DFT results

Calculations on CdMoF₆ (#148) (at the lattice parameters of MgMoF₆) with r2SCAN yield a net magnetization of 0.2 μ_B/atom.